Calculated properties

β-Si$_3$N$_4$(0001) surface with 6.0 NH$_2$ and 6.0 NH groups per nm², surface N atom (bonded to H and Si, and to Zr of the adsorbate; accepting an H bond from N; 0.1 Å above the adsorbate-free surface's top heavy atom) beside the adsorbed product of the step N-H* + Zr(NMe2)4 → N-Zr(NMe2)3* + HNMe2, adsorption density 0.67 nm⁻² | r²SCAN on r²SCAN+rVV10 geometries (remark: the product may have lower forms) | N Bader charge (ground state): -1.80 e | final-state Bader charge of N, including the core-hole charge: -1.48 e